[r2SCAN] hexagonal lead tantalum selenide PbTaSe2 (P-6m2, hexagonal): net magnetic moment μ = 0.00 μ_B/atom
[HSEsol] defect chalcopyrite In2CdTe4 (I-4, tetragonal): net magnetic moment μ = 0.00 μ_B/atom
[r²SCAN+rVV10] chalcopyrite SnMgP2: net magnetic moment μ = 0.00 μ_B/atom
[r²SCAN+U] rhombohedral lanthanum magnesium molybdenum oxide La4MgMo2O12 (R-3, rhombohedral): net magnetic moment μ = 0.00 μ_B/atom
[r2SCAN] tetragonal intermetallic Ta3W2 (I4/mmm, tetragonal): net magnetic moment μ = 0.00 μ_B/atom
[r2SCAN] gamma-orthorhombic B: net magnetic moment μ = 0.00 μ_B/atom
[r²SCAN+rVV10] tetragonal Ga2TeSe2 (I41md, tetragonal): net magnetic moment μ = 0.00 μ_B/atom
[r2SCAN] monoclinic intermetallic Li3SrPd (P21/m, monoclinic): net magnetic moment μ = 0.00 μ_B/atom
[r2SCAN] Ni5O6 (C2/m): net magnetic moment μ = 0.00 μ_B/atom
[r2SCAN] Th2IrAu (R-3m): net magnetic moment μ = 0.00 μ_B/atom
[r²SCAN+rVV10] hexagonal intermetallic LaPd2Ga3 (P6/mmm, hexagonal): net magnetic moment μ = 0.00 μ_B/atom
[r²SCAN+U] rhombohedral chromium fluoride CrF3 (R-3c, rhombohedral): net magnetic moment μ = 0.00 μ_B/atom
[HSE06] triclinic MnAgAs2O7 (P1, triclinic): net magnetic moment μ = 0.00 μ_B/atom
[r2SCAN] orthorhombic thallium lanthanum oxide TlLa3O6 (Cmc21, orthorhombic): net magnetic moment μ = 0.00 μ_B/atom
[r2SCAN] tetragonal intermetallic Fe2Co3 (I4/mmm, tetragonal): net magnetic moment μ = 2.27 μ_B/atom
[r²SCAN+rVV10] monoclinic GaInAg2Te2Se2 (C2, monoclinic): net magnetic moment μ = 0.00 μ_B/atom
[r²SCAN+rVV10] orthorhombic Tl4SI2 (Pbam, orthorhombic): net magnetic moment μ = 0.00 μ_B/atom
[r²SCAN+rVV10] monoclinic P2TeSe2 (C2/m, monoclinic): net magnetic moment μ = 0.00 μ_B/atom
[HSE06] tetragonal In2SbP (I-42d, tetragonal): net magnetic moment μ = 0.00 μ_B/atom
[r2SCAN] cubic zirconium niobium nitride ZrNb3N4 (Pm-3m, cubic): net magnetic moment μ = 0.00 μ_B/atom
[r2SCAN] cubic In2O3: net magnetic moment μ = 0.00 μ_B/atom
[r2SCAN] sudburyite (PdSb) (P63/mmc): net magnetic moment μ = 0.00 μ_B/atom
[r2SCAN] ThCr2Si2-type Co2SrSi2: net magnetic moment μ = 0.00 μ_B/atom
[r²SCAN+rVV10] half-Heusler LiMgP (F-43m): net magnetic moment μ = 0.00 μ_B/atom